AcZn2VN4 (I-42m) by HSE06 -> calculated smallest valence-to-conduction band gap at the same k-point 2.776 eV
silicon-I by HISS -> calculated smallest valence-to-conduction band gap at the same k-point 3.714 eV; vs expt.: smallest direct gap = 3.4 eV (300 K)
Rh2Al5 (P63/mmc) by vdW-DF2 -> D(E) averaged from about 0.4 eV below to about 0.4 eV above EF 0.181 states/eV per atom
AlB2-type yttrium diboride, yttrium-site rhodium, site fraction 1/8 by r2SCAN+rVV10 -> D(E) averaged from about 0.4 eV below to about 0.4 eV above EF 0.247 states/eV per atom
V3Mo2 (R-3m), (11-20) surface, 4.2 Å film by PBEsol -> D(E) averaged from about 0.2 eV below to about 0.2 eV above EF 1.567 states/eV per atom
MgCd2SSe2 (Cmc21, #36), (0 1 0) facet, 3.6 Å thick film by HISS -> calculated bandgap 3.6 eV
Mg2La3In (P4/mmm, #123) by PBEsol -> D(E) averaged from about 0.2 eV below to about 0.2 eV above EF 1.143 states/eV per atom, polycrystalline shear modulus in the Voigt-Reuss-Hill approximation 20.28 GPa, polycrystalline Young's modulus (Hill) 52.04 GPa, elastic tensor component C11 51.12 GPa, elastic tensor component C12 35.48 GPa, elastic tensor component C13 34.26 GPa
Fe3Si (Fm-3m), Mo substituting for Fe (next to 8 Fe), 1 in 24 by PET-OMat-S (machine-learned potential) -> energy of substitution 0.3 eV
Sc4GeS2 (P21/m), Al substituting for Ge, 1 in 4 by r2SCAN -> cell parameter a 3.690 Å, lattice constant b 12.30 Å, c-axis lattice parameter 6.307 Å, average nearest-neighbor distance at the 6-coordinate dopant site 2.877 Å, per-atom volume change ΔV/V0 0.670 %
Sn4GeTe5 (I4) by PET-OMAD-S (machine-learned potential) -> formation enthalpy -0.3 eV atom⁻¹
AuInTe2 (I-42m, #121) by MACE-MPA-0+D3(BJ) (machine-learned potential) -> lowest ω_opt(Γ) (< 0 if imaginary) 37.42 cm⁻¹
1T-titanium disulfide, titanium-site barium, dopant: Ba, 25% by HISS -> calculated largest Eg near the Fermi energy 0.744 eV, calculated energy separation between the highest filled and lowest empty states 0.744 eV; vs expt.: undoped TiS2 (1T, P-3m1): band gap = 0.17 eV
Na2FeSe2 (Ibam), neutral Fe interstitial, 30-atom cell by PBEsol+SOC (remark: not the ground state) -> net magnetic moment of the simulation cell (spin only) 25.98 Bohr magnetons, largest single-site spin moment (m_max) 3.202 Bohr magnetons, highest atom-resolved orbital moment mL in absolute value 0.128 Bohr magnetons
Cd4Zn2SeTe5 (P1, #1) by HSE06 -> calculated largest Eg near the Fermi energy 1.310 eV, calculated energy separation between the highest filled and lowest empty states 1.310 eV
Pb4Sn2S3Te3 (P3m1, #156), neutral vacant tin site (next to 6 Te), 48-atom supercell, referenced to the pure elements by WC (remark: doubtful: it includes the strain energy of another functional's geometry) -> formation energy 1.7 eV
Mg2Zn3CdSe4Te2 (Cm, #8) by r2SCAN -> formation enthalpy -0.9 eV atom⁻¹
wolframite-type scandium niobate (P2/c, #13), (0 1 0) facet, 17.0 Å thick film by r2SCAN -> conduction band minimum below the vacuum level 3.3 eV
CdZn5SeTe5 (P3m1), neutral Cd vacancy, 48-atom cell, from the pure elements by PBEsol -> formation energy 2.5 eV
Y3AsS2 (P-3m1, #164), (11-20) facet, 5.9 Å thick film by HSE06 (remark: doubtful: it includes the strain energy of another functional's geometry) -> surface energy 1.2 J/m2
HfTi2VSi8 (P1), neutral V-on-Si antisite (next to 2 Hf, 2 Si, 2 Ti and 2 V), 36-atom cell by r2SCAN -> average nearest-neighbor outward relaxation at the defect site -0.025 Å, maximum displacement of a host atom from its unrelaxed position 0.326 Å
BaIn2Sb (P4mm), neutral In vacancy, 32-atom cell, from the pure elements by BEEF-vdW (remark: doubtful: it includes the strain energy of another functional's geometry) -> formation energy 0.3 eV
Ti3In, (001) slab, t_film ≈ 10 Å, surface ∥ parent {10-10}_hex, Tl replacing the outermost In by PBEsol -> work function φ 4.1 eV
Sc2InAlN4 (Cmmm, #65), scandium-site cadmium, site fraction 1/8 by r2SCAN -> cell parameter a 6.307 Å, lattice constant b 8.931 Å, c-axis lattice parameter 3.139 Å, average nearest-neighbor distance at the 6-coordinate dopant site 2.318 Å, per-atom volume change ΔV/V0 0.994 %
ordered In0.5Ga0.5As (R-3m, #166), (11-20) facet, 3.9 Å thick film by r2SCAN (remark: doubtful) -> D(E) averaged from about 0.2 eV below to about 0.2 eV above EF 0.225 states/eV per atom